At the rev-vdW-DF2 level, subsurface interstitial H under the Si-terminated hexagonal MoSi2(10-11) surface (the most weakly bound atom of an adsorbed layer of 9.8 H atoms/nm² (7 per cell), with the others left on the surface, most stable site up to 2.15 Å deep) shows a signed vertical distance of H above the clean slab's top atoms of -2.19 Å, a d$_{min}$(H–Mo) of 1.84 Å, a d$_{min}$(H–Si) of 1.94 Å, a shortest distance from this hydrogen atom to another hydrogen atom of the layer of 3.14 Å and a Bader charge on H of -0.40 e.
At the rev-vdW-DF2 level, H-doped Ti(0001) (one substitutional dopant, site 4.5 Å below the surface) (H sits at the side of the vacancy, whose formation is included) (remark: magnetic, but relaxed without spin) shows a signed vertical distance of H above the clean slab's top atoms of -3.39 Å, a Δr(H) relative to the lattice site of 2.09 Å, a d$_{min}$(H–Ti) of 1.96 Å, a Bader charge on H of -0.69 e and a maximum host-atom displacement of 0.22 Å.
According to rev-vdW-DF2, H absorbed interstitially just under the Si-terminated TaSi$_{2}$(10-12) surface (the most weakly bound atom of an adsorbed layer of 9.8 H atoms/nm² (10 per cell), with the others left on the surface, most stable site 2.15 to 4.3 Å deep) has a signed vertical distance of H above the clean slab's top atoms of -3.43 Å, a d$_{min}$(H–Si) of 1.85 Å, a d$_{min}$(H–Ta) of 1.90 Å, a shortest distance from this hydrogen atom to another hydrogen atom of the layer of 4.43 Å and a Bader charge on H of -0.53 e.
At the rev-vdW-DF2 level, H_Ru in RuSi(110) (CsCl type, Ru/Si termination, depth 4.2 Å) (H sits at the side of the vacancy, whose formation is included) shows a signed vertical distance of H above the clean slab's top atoms of -3.41 Å, a Δr(H) relative to the lattice site of 1.14 Å, a d$_{min}$(H–Ru) of 1.63 Å, a Bader charge on H of -0.21 e and a maximum host-atom displacement of 0.14 Å.
At the rev-vdW-DF2 level, the transition state for diffusion of H into the Al/Ru-terminated RuAl(110) surface (1.3 H atoms/nm², between its most stable site on the surface and that up to 2.15 Å deep) shows a signed vertical distance of H above the clean slab's top atoms of -0.19 Å, a d$_{min}$(H–Ru) of 1.80 Å, a d$_{min}$(H–Al) of 1.81 Å and a Bader charge on H of -0.60 e.
According to rev-vdW-DF2, H in place of one Rh atom 2.2 Å below the stepped Rh(211) surface (H sits at the side of the vacancy, whose formation is included) has a signed vertical distance of H above the clean slab's top atoms of -0.28 Å, a Δr(H) relative to the lattice site of 2.35 Å, a d$_{min}$(H–Rh) of 1.93 Å, a Bader charge on H of -0.12 e and a maximum host-atom displacement of 0.12 Å.
At the rev-vdW-DF2 level, H* on Ru(10-10) (the most weakly bound atom of an adsorbed layer of 10.1 H atoms/nm² (7 per cell), with the others left on the surface, most stable site) shows a signed vertical distance of H above the clean slab's top atoms of 0.87 Å, a d$_{min}$(H–Ru) of 1.89 Å, a d(H–nearest H) of 2.13 Å, a shortest distance from this hydrogen atom to another hydrogen atom of the layer of 2.13 Å and a Bader charge on H of -0.20 e.